DFT results

N_O with added H near the a-Al2O3/a-InGaZnO4 interface (at a depth of 6.6 Å in amorphous InGaZnO4 from interface 2) was studied in HISS (remark: one site in one model; a metastable level in HSE06; the passivant doesn't stay bonded at the defect; includes a wider rearrangement of the stack; an unsure charge correction; its depth differs with its charge; the same calculation in HSE06 missed its lab check), where its defect level (+3/+2) above EV of a-InGaZnO4 equals 1.20 eV.